Calculated properties

formula & space group & system & method & remark & result \\
\hline
GaAl3P2As2 & Pm & +1.6% uniaxial strain along [001] & PBEsol & doubtful & average electron effective mass 0.31 m_0 \\
Ga2NAs & P3m1 & - & HSE03 & - & calculated band gap 0.00 eV \\
HfNbTi2Si4 & Pmm2 & - & PET-MAD-S 1.6 (machine-learned potential) & - & volume 15.7 Å³ per atom \\
Mn & P4132 & - & r2SCAN & - & density of states within about 0.4 eV of the Fermi energy 1.404 states/eV per atom \\
WRuN2 & Cc & - & PET-OMat-S (machine-learned potential) & - & lowest ω_opt(Γ) (< 0 if imaginary) 82.63 cm-1 \\
TiTa & Cmmm & on the lattice of TiW & PBEsol+SOC & - & calculated band gap 0.00 eV \\
PbCaZrTiO6 & F-43m & - & SevenNet-0 (machine-learned potential) & - & volume 13.4 Å³ per atom \\
Ge4HfSnO8 & P2/m & - & PBEsol & - & volume 14.3 Å³ per atom \\